Crystal; Space group; System; Functional; Calculated energy gap [eV]; experiment
2H-SnS2; -; -; PBE0; 2.68; band gap = 2.1 eV (berndtite)
GaSb-I; -; -; PBE0; 0.93; band gap = 0.67 eV (298 K)
Pb3As2O8; C2, no. 5; -; DFT-r2SCAN; 3.91; -
GaAlN2; P3m1, no. 156; -; DFT (LDA); 3.02; -
B-Nb2O5; C2/c, no. 15; under uniaxial strain of +1.6% in the [010] direction; DFT-PBEsol; 2.62; Nb2O5 (phase not stated): band gap = 3.4 eV (n-type)
CuPb2TeO6; I4/m, no. 87; under biaxial strain of +2% in the (001) plane; DFT-HSE06; 2.59; -
SnSi3; P-4m2, no. 115; -; DFT-PBE; 0.25; -
ReTaB; Fmmm, no. 69; -; DFT (LDA); 0.00; -
ScGaB2N4; P-42m; +1.6% uniaxial strain along [110]; GW (G0W0 from PBE); 3.38; -
Sn3S2Se4; P-3m1; -; rev-vdW-DF2; 0.52; -
VHfCSi; R3m, no. 160; under 20 GPa; WC; 0.00; -
Sn3Se2Te; I4/mmm; -; DFT-PBEsol; 0.00; -
CrTi6C4Al; P-6m2, no. 187; under biaxial strain of +1% in the (0001) plane; DFT-PBE; 0.00; -
SnZrCo2H6; Amm2, no. 38; opposite spins on successive (100) layers; DFT (LDA); 0.00; -
Bi3TlSc2; P-6m2, no. 187; -; DFT-PBE; 0.00; -
MoW2O6; P3m1, no. 156; -; GW (G0W0 from PBEsol); 1.14; -